ordered Hf0.5Zr0.5O2 in Pc, No. 7, C_O–La_Zr, polar orthorhombic phase, Hf and Zr in alternate (001) planes, charge 0, spin 1/2, on the O site with 1 Hf and 2 Zr at a mean 2.11 Å, about C1 symmetry, nucleus: O with 2 Hf at 2.15 to 2.18 Å and 2 Zr at 2.15 to 2.36 Å, 2.55 Å from the atom with the most spin | PBEsol on HSE06 geometries | isotropic ¹⁷O hyperfine coupling a: -16.9 MHz | axial ¹⁷O hyperfine coupling b (A∥ = a + 2b): -5.61 MHz | net spin on the atom (in its Voronoi cell): 0.039 electrons
amorphous indium gallium zinc oxide with an atomic ratio of In:Ga:Zn = 3:1:1, O atom (bonded to 3 In; 2.84 Å from the defect) at an O vacancy (charge 0; the missing O was bonded to 4 In; nearest metals In at 1.9 Å, In at 2.3 Å, In at 2.6 Å, In at 2.6 Å and In at 2.8 Å) | DFT-r2SCAN (remark: such values missed their lab check; a learned potential made the glass; it may ionize in a larger cell) | quadrupole coupling C_Q of ¹⁷O: 5.77 MHz | field-gradient asymmetry η: 0.12
monoclinic HfO2 in P21/c, Nb on Hf's site next to a vacancy of O, charge +2, spin 1/2, on the O site with 3 Hf at a mean 2.08 Å, about C1 symmetry, nucleus: Hf with 7 O at 2.04 to 2.30 Å, 3.48 Å from the atom with the most spin | r2SCAN on HSE06 geometries (remark: hardly checked against measurements for such a metal; the isotropic part lacks core polarization) | isotropic ¹⁷⁷Hf hyperfine coupling a: 19.9 MHz | axial ¹⁷⁷Hf hyperfine coupling b (A∥ = a + 2b): 0.83 MHz
reaction Cu(Me-amd)* → Cu* + Me-amd* on Al-terminated θ-CuAl2(001) precovered with 2.7 CH3CH(CH2)CH3 per nm², 1.46 nm² cell, Me-amd: N,N'-dimethylacetamidinate | rev-vdW-DF2 (remark: the saddle has no imaginary mode on a rigid slab; the surface itself rearranges; the search may have missed a lower arrangement of the layer) | Cu-N distance in the transition state (breaking bond): 2.40 Å | net Bader charge on the adsorbate in the transition state: -1.90 e | zero-point correction to the forward barrier: -0.01 eV
a Ga vacancy near the interface of pseudomorphic Al0.5Ga0.5N on GaN(0001), 1.6 Å into the GaN from interface 2, the N face, (000-1), of GaN against Al0.5Ga0.5N, at a site bonded to 4 N, Fermi level at the VBM of GaN, against α-Ga | DFT-HSE06 (remark: one site in one model; the defect moves or rebonds away from this site; a hybrid's energy for a metal is a doubtful reference; not checked against measurements) | formation energy (charge +4): 5.34 eV | formation energy (charge +2): 6.40 eV
Zn(C2H5)2* on Br-precovered Mo(110), 5.3 Br nm⁻², in-plane cell area 1.12 nm² | rev-vdW-DF2 (remark: this method missed its lab check on clean surfaces; the layer rearranges into a higher form than its reference, and a lower one may exist) | adsorption energy (negative if bound): -1.15 eV
sapphire (Al2O3), F_O defect, net charge -1, off-centre F in the optimised geometry, akin to an interstitial with an adjacent vacancy | r2SCAN + T-matrix (remark: not checked against measurements; the defect's scattering is probably a little low; a charged defect's resonance can depend on the cell's size) | lowest resonant phonon-scattering frequency (sharp or broad, from the scattering phase shifts): 3.1 THz
beta-Si3N4 in P63/m, No. 176, B_Si–Mg_Si, charge -2, spin 1/2, about Cs symmetry, nucleus: N with 3 Si at 1.72 to 1.76 Å, 2.87 Å from the atom with the most spin, mean of 2 alike | r2SCAN on HSE06 geometries | quadrupole coupling eQVzz/h of ¹⁴N: -1.79 MHz | net spin on the atom (in its Voronoi cell): 0.054 electrons
wurtzite AlN in P63mc, No. 186, Co_Al defect, charge -1, spin 3/2, about C3v symmetry, nucleus: Al with 4 N at 1.84 to 1.91 Å, 3.11 Å from the atom with the most spin, mean of 6 alike | PBEsol on HSE06 geometries | quadrupole coupling eQVzz/h of ²⁷Al: -4.43 MHz | net spin on the atom (in its Voronoi cell): 0.010 electrons
Mo(N(CH3)2)4 adsorbed on Si-terminated tetragonal MoSi2(112) precovered with 3.6 N(CH3)2 per nm², in-plane cell area 1.65 nm² | optB88-vdW//rev-vdW-DF2 (remark: the same calculation in rev-vdW-DF2 missed its lab check on clean surfaces; an adsorbed state may be short-lived; it binds differently on the clean surface) | change in adsorption energy from the clean surface (positive if weaker): 2.22 eV
unsaturated bond on a Ge atom bonded to three other Ge atoms, close to the interface of SiO2 on Ge(001), 1.1 Å into the Ge from interface 2, total charge 0, reaction: Ge• + HF → Ge-F + H | LC-ωPBE (remark: one path at one site in one model; a route with other bond changes is lower; not checked against measurements) | forward barrier: 2.34 eV | reverse barrier: 0.80 eV
amorphous SiO2 with 4.1 F per nm², etch step (*O)2SiF2 + ClF3(g) → (*O)SiF3 + *OClF2 (ClF3 breaking the Si-O back bond; once the site has reacted with 1 HF), at the Si that starts bonded to F at 1.56, F at 1.57, O at 1.60 and O at 1.60 Å, whose 1.60 Å bond breaks, 1.45 nm² cell | r2SCAN+rVV10 (remark: one patch of a glass that a learned potential made; one site of one small amorphous model; the surface is metastable, as it has a lower form) | zero-point correction to the activation barrier (from the adsorbed state): 0.00 eV | zero-point correction to the transition-state energy (relative to the separated reactants): 0.02 eV | zero-point correction to the adsorption energy before reaction: 0.02 eV | zero-point correction to the reaction energy (from the separated reactants to the product): 0.02 eV
silicon (100) surface in the 2×1 reconstruction with one fluorine atom bonded to each dimer atom, Zr atom (bonded to 4 Cl, and to 2 F of the surface) of intact adsorbed ZrCl4, coverage = 0.85/nm2 | r2SCAN on r2SCAN+rVV10 geometries (remark: at best metastable, as a reacted form is lower; less sure, as electrons probably drifted into a level that the hole pulls down) | Bader charge of Zr (with the core hole, counting its charge): 2.28 e | adsorbate's gain of Bader electrons with the core hole (which overstates the charge transfer): 0.19
fcc Cu Σ5 (310)[001] symmetric tilt GB with N on an interstitial site, 1 N atom per 0.20 nm² of GB, loaded normal to the GB at 0 K, lateral dimensions fixed, 40-site bicrystal, minimum width 3.6 Å, GB spacing 12 Å, strain relative to the clean bicrystal length, tension positive | DFT-r2SCAN | normal stress (at 0% strain): -4.5 GPa | normal stress (at 3% strain): 1.2 GPa | normal stress (at 6% strain): 6.2 GPa | normal stress (at 9% strain): 8.7 GPa | normal stress (at 12% strain): 11.3 GPa | normal stress (at 15% strain): 12.7 GPa
zincite (ZnO), N_O–S_O, ground-state structure at each charge state q | DD-r2SCAN (remark: not checked against measurements) | lowest principal value of the elastic dipole (positive if it expands the crystal) (charge 0): 10.1 eV | middle principal value of the elastic dipole (positive if it expands the crystal) (charge 0): 14.1 eV | highest principal value of the elastic dipole (positive if it expands the crystal) (charge 0): 14.5 eV
bare Ir(111) slab, C atom (in C2H6N; bonded to 3 H and N; one of 4 alike) of the adsorbed product of the step Ti(NMe2)3* → Ti(NMe2)2* + NMe2* (earlier: Ti(NMe2)4 dissociates at its bond to NMe2), coverage = 0.98/nm2 | RPBE ΔSCF on r2SCAN+rVV10 geometries (remark: its lab check passed, but had no case like this; the product may have lower forms) | core-level C 1s binding energy (from the Fermi level, calibrated to one measured line): 284.86 eV
a-Al2O3 on a-InGa3Zn2O8, O atom (bonded to 2 Ga at 1.79 to 1.93 Å and 1 In at 2.15 Å; 4.6 Å from the defect's centre; 4.6 Å into the amorphous InGa3Zn2O8 from the interface) at an O vacancy (charge 0; 6.5 Å into the amorphous InGa3Zn2O8 from the interface) in a stack | HSE06 ΔSCF (remark: atoms' shifts narrowly missed their lab check; one small model of the interface; not converged with the cell's size) | core-level O 1s binding-energy shift (relative to the mean line inside the amorphous InGa3Zn2O8 without the defect): -0.57 eV
cleavage of the Ge-O bond in GeF3-OSi(OH)3 (a model cluster for Ge silicate) by aqueous H3PO4, 3 added explicit waters, c(etchant) = 1 mol/L, along the associative path | r2SCAN-D4/SMD//B3LYP-D4 (remark: this method missed its lab check) | Gibbs energy of the reactant complex relative to the separated reactants (25 °C): 3.4 kJ/mol | Gibbs energy of the first intermediate relative to the separated reactants (adduct, 25 °C): -4.3 kJ/mol | Gibbs energy of the second transition state relative to the separated reactants (H transfer, 25 °C): -2.0 kJ/mol | Gibbs energy of the second intermediate relative to the separated reactants (adduct, 25 °C): -47.6 kJ/mol | Gibbs energy of the third transition state relative to the separated reactants (Ge-O forms, 25 °C): -26.8 kJ/mol | Gibbs energy of the third intermediate relative to the separated reactants (adduct, 25 °C): -66.9 kJ/mol
gaseous La(NCO)3, name: tris(isocyanato)lanthanum | binary-encounter-Bethe (BEB) theory on Hartree-Fock orbitals with an ωB97M-V threshold (remark: not checked against measurements) | electron-impact ionization rate coefficient (Maxwellian electrons, kT = 2 eV): 2.4e-16 m³/s | electron-impact ionization rate coefficient (Maxwellian electrons, kT = 3 eV): 2.2e-15 m³/s | electron-impact ionization rate coefficient (Maxwellian electrons, kT = 5 eV): 1.6e-14 m³/s | electron-impact ionization rate coefficient (Maxwellian electrons, kT = 10 eV): 9.4e-14 m³/s
amorphous In-Zn-O with In:Zn = 5:1, O atom (bonded to 2 In and 1 Zn; 2.63 Å from the defect) at an O vacancy holding one H (charge +1; as H on metal; the missing O was bonded to 3 In; nearest metals In at 2.0 Å, In at 2.0 Å, In at 2.2 Å, Zn at 3.3 Å and In at 3.6 Å) | HSE06 on r2SCAN geometries (remark: such values missed their lab check; a learned potential made the glass) | quadrupole coupling C_Q of ¹⁷O: 4.76 MHz
amorphous In-Ga oxide (In:Ga = 2:1), mean spectrum of 8 random O atoms, defect-free, quenched sample 6, 1 eV broadening, energy scale calibrated to ZnO's measured peak | r2SCAN with a full core hole (remark: not checked against measurements; a learned potential made the glass) | peak cross-section of the O K-edge absorption (1st of 2 peaks): 0.99 Mb | peak cross-section of the O K-edge absorption (2nd of 2 peaks): 0.76 Mb
amorphous indium gallium zinc oxide with an atomic ratio of In:Ga:Zn = 2:1:3, O atom (bonded to 1 In and 3 Zn; 2.75 Å from the defect) at an O vacancy holding one H (charge -1; as H on metal; the missing O was bonded to 3 In and 1 Zn; nearest metals In at 2.0 Å, In at 2.1 Å, Zn at 2.4 Å, Zn at 3.2 Å and Zn at 3.2 Å) | LAK on r2SCAN geometries (remark: such values missed their lab check; a learned potential made the glass; it may ionize in a larger cell; metals trap two of the electrons, and in HSE06 such forms are almost never as stable as charge +1; includes a lasting rearrangement of the glass) | quadrupole coupling C_Q of ¹⁷O: -1.51 MHz
amorphous Ga-Zn-O with Ga:Zn = 1:1, Ga atom (bonded to 4 O; 2.65 Å from the defect) at interstitial H (charge +1; as a hydroxyl; nearest metals Zn at 2.2 Å, Zn at 2.5 Å, Ga at 2.7 Å, Zn at 2.7 Å and Ga at 2.8 Å) | LAK on r2SCAN geometries (remark: such values missed their lab check; a learned potential made the glass; includes a lasting rearrangement of the glass) | quadrupole coupling C_Q of ⁷¹Ga: -24.8 MHz
Si4O5N2 on Si(001), Si atom (bonded to 4 Si at 2.31 to 2.35 Å; 2.8 Å from the defect's centre; 5.1 Å into the Si from the interface) at interstitial H (charge +1; 5.4 Å into the Si from the interface) in a stack | DFT-HSE06 (remark: one small model of the interface) | intrinsic-atomic-orbital (IAO) charge of Si (ground state): 0.00 e
reaction Rh(CH2CHCHCH2)(Cp)* + O* → Rh(CH2CHCHCH)(Cp)* + OH* on Rh(100) | r2SCAN+rVV10//rev-vdW-DF2 (remark: this method puts whole depositions too far uphill; an adsorbate's ring lies on the surface, and has nearly left its metal) | reaction energy (each species adsorbed separately): -0.38 eV
Al(CH3)Cl2* on Al-terminated NiAl(100) | detailed balance with unit sticking on rev-vdW-DF2 (remark: this method missed its lab check on binding energies) | log10 of the desorption rate constant in s⁻¹ (200 °C): -9.4 | log10 of the desorption rate constant in s⁻¹ (300 °C): -4.8 | log10 of the desorption rate constant in s⁻¹ (400 °C): -1.6
B_Ta substitutional defect in amorphous Ta40W35Si25, mean of the per-site values | PBEsol on r2SCAN geometries (remark: not checked against measurements; a learned potential made the glass; only 2 sites gave a value) | substitution energy (against bulk B and bulk Ta): 1.82 eV
amorphous In-Ga-O with In:Ga = 1:5, O atom (neighbours Ga at 1.82 Å (which has 4 O), Ga at 1.88 Å (4 O), Ga at 2.04 Å (4 O); 2.3 Å from the defect) at an O vacancy (charge 0; the missing O was bonded to 3 Ga; nearest metals Ga at 1.5 Å, Ga at 1.6 Å, Ga at 2.2 Å, Ga at 3.5 Å and Ga at 3.9 Å) | r2SCAN with a full core hole (remark: such values missed their lab check; a learned potential made the glass) | shift of the onset of the O K-edge absorption (relative to the same atom without the defect): -0.32 eV | shift of the centroid of the O K-edge absorption (relative to the same atom without the defect): -0.35 eV
planar-constrained hexagonal h-ZnO with 8.33% of the cations replaced by Be, lattice-matched in plane to wurtzite (0001), biaxially strained by -3%, one SQS supercell (Zn44Be4O48) | DFT (LDA) (remark: not checked against measurements) | energy relative to the wurtzite film: 358.3 meV per formula unit
SiH3CH3* → CH3* + SiH3* on NbSi2(10-12) with Si termination and a N(CH3)2 precoverage of 3.9 per nm², in-plane cell area 1.53 nm² | rev-vdW-DF2 (remark: the surface itself rearranges; the layer rearranges into a higher form than its reference, and a lower one may exist) | C-Si distance in the transition state (breaking bond): 2.24 Å | magnitude of the transition state's imaginary frequency (rigid slab): 313 cm-1 | net Bader charge on the adsorbate in the transition state: -0.76 e | zero-point correction to the forward barrier: -0.05 eV
4-layer GaS stack in AbbA BccB CbbC AccA stacking order, stacking notation starts at the bottom, capitals mark anions | rev-vdW-DF2 with spin-orbit coupling (remark: not checked against measurements) | valence band maximum relative to the vacuum above (at 0.10 of the way from Γ to K): -5.903 eV | share of the valence band maximum on layer 1 from the bottom: 14 % | share of the valence band maximum on layer 2 from the bottom: 36 % | share of the valence band maximum on layer 3 from the bottom: 36 % | share of the valence band maximum on layer 4 from the bottom: 14 % | conduction band minimum relative to the vacuum above (at Γ): -4.163 eV
solid Cr(C6H6FN)(CO)3 (C6H6FN has SMILES Nc1ccc(F)cc1), molecular crystal in the Pnma structure, primitive cell containing 4 formula units | rev-vdW-DF2 (remark: this method missed its lab check on differences between like compounds) | change in zero-point energy on sublimation: -5.2 kJ/mol